We ran r2SCAN+rVV10 on a C atom (bonded to 3 F and C) of intact adsorbed CF3COOH on Ge(100)-p(2×2) (clean, buckled dimers) (areal coverage of 0.78 per square nanometer) and found that its minimum C–F bond length is 1.34 Å, its maximum bond distance r_max(C–F) is 1.35 Å, its bond length d(C-C) is 1.53 Å and its vertical offset Δz from the highest non-H atom of the pre-adsorption surface is 2.4 Å.
When cleavage on the (10-10) plane of HfSe2 [P-3m1] (1T polytype, cut between atomic planes 1.08 Å apart, with Se outermost on both sides) is calculated with r2SCAN+rVV10, the cohesive stress at a rigid separation of 0.15 Å is 7.47 GPa, the cohesive stress at a rigid separation of 0.3 Å is 11.6 GPa, the cohesive stress at a rigid separation of 0.45 Å is 13.5 GPa, the cohesive stress at a rigid separation of 0.56 Å is 13.8 GPa, the cohesive stress at a rigid separation of 0.6 Å is 13.8 GPa and the cohesive stress at a rigid separation of 0.8 Å is 12.7 GPa.
We ran RPBE//rev-vdW-DF2 on the reaction WOCl4(g) + 2 Zn(C2H5)2(g) → W(s) + 2 ZnCl2(g) + 3/2 C2H4(g) + 2 C2H6(g) + CO(g) + H2(g) (remark: this method missed its lab check, putting depositions too far uphill) and found that its E_elec(products) − E_elec(reactants) is -0.43 eV, its Gibbs reaction energy at 200 °C, all gases at 1 bar each is -3.51 eV, its Gibbs reaction energy at 300 °C, all gases at 1 bar each is -4.08 eV and its Gibbs reaction energy at 400 °C, all gases at 1 bar each is -4.65 eV.
When t-phase HfO2 (space group P42/nmc) with 3.12 cation% Al and 3.12 cation% P (0 GPa, Hf30AlPO64 quasirandom supercell, single configuration) is calculated with r2SCAN+rVV10 (remark: the tetragonal cell is distorted, and is tetragonal only on average), the volume per cation is 32.88 Å^3.